Calculated properties

LaCo (#166)
functional: optB88-vdW
formation energy: -0.13 eV per atom

ordered Ge0.5Si0.5C (#115), +1.2% biaxial strain in the (001) plane
functional: HSE
calculated smallest direct gap: 2.603 eV